DFT-r2SCAN gives Al₆RuCo₅ in Cmmm, #65 a heat of formation of -0.57 eV atom⁻¹.
r²SCAN+U predicts that RhNiBa₂O₆ in Fm-3m, #225 has a Curie–Weiss θ of 140 K.
DFT-r2SCAN predicts that Sn₃InLa₅ in P6₃/mcm, #193 has an average La Bader charge of 1.18 e, an average In Bader charge of -0.72 e and an average Sn Bader charge of -1.73 e.
DFT-r2SCAN predicts that UCuRbS₃ in Cmcm, #63 has a heat of formation of -1.51 eV atom⁻¹.
DFT-r2SCAN gives Hg₂Ag₂BaO₄ in P4/nbm, #125 a B/G ratio of 2.85, a longitudinal speed of sound of 3.21 km s⁻¹, a transverse speed of sound of 1.57 km s⁻¹, an average sound speed v_avg of 1.76 km s⁻¹, a Debye temperature of 199 K and a minimum lattice thermal conductivity of 0.51 W/mK.
DFT-r2SCAN predicts that the 193Ir Mössbauer spectrum of Y2Rh4IrB4 in Fmmm has an Ir IS vs. Ir metal of 0.68 mm/s.
DFT-r2SCAN predicts that SnP₄ in P2₁/c, #14 has a modulus of rigidity of 18.1 GPa, a Young's modulus E of 46.8 GPa, a transverse contraction ratio of 0.29, a D_calc of 3.60 g cm⁻³, a bulk modulus (K) of 30.8 GPa and a universal anisotropy of 1.8.
DFT-r2SCAN predicts that Y₆As₃P₂Te in C2/m, #12 has a mean atomic volume of 24.8 Å3/atom.
DFT-r2SCAN gives AuPt₃Sc₄ in R-3m, #166 a heat of formation of -1.19 eV atom⁻¹.
r²SCAN+rVV10 predicts that Bi₅Ba in Cmmm, #65 has a reflectance dip wavelength of 690 nm and a reflectivity at the dip wavelength of 66 %.
DFT-r2SCAN predicts that Al₂PtSc in Cmcm, #63 has a ρλ figure of merit along the worst transport axis of 28.6 ×10⁻¹⁶ Ω m².
DFT-r2SCAN predicts that Ni₃ZrSi₂ in P6/mmm, #191 has an EFG V_zz (Zr) of 1.79 ×10²¹ V/m², a zirconium electric field gradient (EFG) asymmetry parameter of 0.00, a size of the Zr NMR quadrupolar coupling C_Q of 7.60 MHz, a highest ν_NQR(Zr) of 2.28 MHz, an EFG V_zz (Ni) of -0.71 ×10²¹ V/m² and a nickel electric field gradient (EFG) asymmetry parameter of 0.80.